Simulation summary

DFT-r2SCAN gives substitutional B on the Y site in cubic Y2O3 in Ia-3, #206 (substitutional site 8a, coordination number 6 with O ligands, mean bond length at the site 2.28 Å) (remark: this charge state isn't settled) a dNN(B–O) at q = -1 of 1.38 angstrom, a distance of the B atom from the lattice site, charge -1 of 1.23 angstrom, a dNN(B–O) at q = -2 of 1.40 angstrom and a distance of the B atom from the lattice site, charge -2 of 1.16 angstrom.
DD-RSH-CAM gives B on O's site in beta-Ga2O3 in C2/m (on the 4i site with 3 Ga neighbours at a mean 1.91 Å) (remark: this charge state isn't settled) a dNN(B–O) at q = 0 of 1.47 angstrom, a distance of the B atom from the lattice site, charge 0 of 0.79 angstrom, a dNN(B–Ga) at q = -2 of 1.97 angstrom, a distance of the B atom from the lattice site, charge -2 of 0.41 angstrom, a dNN(B–Ga) at q = -3 of 2.01 angstrom and a distance of the B atom from the lattice site, charge -3 of 0.69 angstrom.
DFT-HSE06 predicts that substitutional B on the O site in Dy2O3 in Ia-3, #206 has a dNN(B–O) at q = +5 of 1.48 angstrom, a distance of the B atom from the lattice site, charge +5 of 2.67 angstrom, a dNN(B–O) at q = +4 of 1.49 angstrom, a distance of the B atom from the lattice site, charge +4 of 2.78 angstrom, a dNN(B–O) at q = +3 of 1.39 angstrom and a distance of the B atom from the lattice site, charge +3 of 2.25 angstrom.
DFT-HSE06 gives substitutional B on the Zn site in wurtzite ZnO in P6_3mc, #186 a dNN(B–O) at q = +1 of 1.52 angstrom and a distance of the B atom from the lattice site, charge +1 of 0.01 angstrom.